At the AM05 level, HfZrSi2C4 (Cm) (remark: doubtful: it includes the strain energy of another functional's geometry) shows a mixing energy relative to HfSiC2 and ZrSiC2 in the Cm structure of -3.085 meV/atom.